1. Y₆SiTe₃S₂ in C2/m, neutral missing S atom, 36-atom host supercell: PBEsol electronic density of states near the Fermi level (within about 0.4 eV) 0.406 states/eV per atom
2. GaAl3N2P2 in P3m1, (11-20) surface, 3.5 Å film: PBEsol ionisation energy 5.85 eV
3. GaCdNO in Pca2₁: LDA electron effective mass 0.11 m0
4. Hg2Zn3S4Se in Cm, (010) surface, 3.9 Å film: PBEsol surface energy σ 0.29 J m⁻²
5. D019 AlTi₃, Mg substituting for Al, 1 out of 6: PBEsol calculated HOMO-LUMO gap 0.000 eV
6. palladium gallium oxide PdGaO₂ in R3̄m, (112̄0) face, 4.4 Å thick film: HSE06 (remark: doubtful: it includes the strain energy of another functional's geometry) surface energy σ 1.33 J m⁻²
7. indium gallium aluminum oxide In₂GaAlO₆ in R3̄: SevenNet-0 (machine-learned potential) bulk elastic modulus 138 GPa
8. Mg4AlSn in P4/mmm, (101) surface, 15.4 Å film: PET-MAD-S 1.6 (machine-learned potential) surface energy σ 0.60 J m⁻²
9. scandium iridium chromium oxide Sc₂IrCrO₈ in Cmmm: rSCAN (remark: doubtful: it includes the strain energy of another functional's geometry) E_form -2.33 eV/atom
10. strontium zinc oxide Sr₂Zn₃O₅ in Immm, (010) face, 6.3 Å thick film: PBEsol ionisation energy 4.41 eV
11. barium zinc oxide BaZnO₂ in Pna2₁: PBEsol E_form -2.03 eV/atom
12. LaV2Si2C in P4/mmm, neutral V vacancy, 24-atom cell: MS1 spin polarization near the Fermi level 6.16 %, net spin magnetic moment per cell 5.262 μB, largest local magnetic moment (spin contribution) 0.844 μB